Calculated properties

Within B3LYP, Pb4MgSeTe4 (space group I4/mmm) is found to have a median energy of optical transitions of 3.218 eV.